First-principles data

Formula & Symmetry & Functional & Result \\
\hline
Y$_6$ZnTe$_3$Se$_2$ & C2/m & r2SCAN+rVV10 & number of electrons in occupied 5p states per Te atom 4.6; occupied Te 5p band center relative to the Fermi level -4.20 eV; number of electrons in occupied 4p states per Se atom 4.6; occupied Se 4p band center relative to the Fermi level -4.98 eV \\
AlMo$_4$S$_8$ & R3m & DFT (r2SCAN) & m$_h$* (ab plane) 4.6 m₀; hole mass parallel to the c-axis 4.8 m₀ \\